First-principles data

Calculations on a (11-20)-oriented surface of Fe3Ga2 in R-3m (4.0 Å film) with PBEsol yield a mean NN distance of 2.394 Å, a height difference between the highest and lowest nuclei in the film of 2.758 Å and a shortest interatomic distance of 2.349 Å.

Calculations on a sheet of Sn2Pt2SSe7 in Cm (2 layers) with r2SCAN+rVV10 yield a mean NN distance of 2.513 Å, a z_max − z_min of the atomic positions of 8.822 Å and an average layer-to-layer distance of 5.802 Å.

Calculations on a (110)-oriented surface of ZrAlMoN3 in I4mm (8.6 Å film) with r²SCAN yield a mean NN distance of 2.038 Å, a height difference between the highest and lowest nuclei in the film of 6.820 Å and a shortest interatomic distance of 1.962 Å.

With HSE06, we obtain for a (010)-oriented surface of InGaS2Se in Cm (3.8 Å film) a mean NN distance of 2.264 Å, a height difference between the highest and lowest nuclei in the film of 2.788 Å and a shortest interatomic distance of 2.190 Å.

Calculations on a (100)-oriented surface of La2Cu2O5 in Pbam (10.8 Å film) with r²SCAN yield a mean NN distance of 2.030 Å, a height difference between the highest and lowest nuclei in the film of 10.58 Å and a shortest interatomic distance of 1.858 Å.

Calculations on a (101) film of Ti3TaMn2 (about 11 Å thick (on the ordered crystal's own axes), with Cu for the outermost Mn) with PBEsol yield a mean NN distance of 2.508 Å, a z_max − z_min of the atomic positions of 10.48 Å and a distance from a substituent to the closest unsubstituted atom of the slab of 2.497 Å.

With PBEsol, we obtain for a (100) film of VWRu (about 8 Å thick, with Ni for the outermost Ru) a mean NN distance of 2.453 Å, a z_max − z_min of the atomic positions of 5.874 Å and a distance from a substituent to the closest unsubstituted atom of the slab of 2.378 Å.

With r²SCAN, we obtain for a (110)-oriented surface of AgSnSb in F-43m (7.1 Å film) a mean NN distance of 2.814 Å, a height difference between the highest and lowest nuclei in the film of 4.971 Å and a shortest interatomic distance of 2.769 Å.

Calculations on a (100)-oriented surface of HfTaNb in I4mm (8.4 Å film) with r²SCAN yield a mean NN distance of 2.769 Å, a height difference between the highest and lowest nuclei in the film of 6.608 Å and a shortest interatomic distance of 2.640 Å.

With HSE06, we obtain for a (110)-oriented surface of MgSnN2 in I-42d (6.8 Å film) a mean NN distance of 2.008 Å, a height difference between the highest and lowest nuclei in the film of 5.226 Å and a shortest interatomic distance of 1.937 Å.

With r2SCAN+D3(BJ), we obtain for a sheet of ZrTiTe4 in C2/m (2 layers) a mean NN distance of 2.812 Å, a z_max − z_min of the atomic positions of 10.36 Å and an average layer-to-layer distance of 6.704 Å.

Calculations on a (100)-oriented surface of V3Si2 in P4/mbm (12.6 Å film) with r²SCAN yield a mean NN distance of 2.407 Å, a height difference between the highest and lowest nuclei in the film of 11.39 Å and a shortest interatomic distance of 2.344 Å.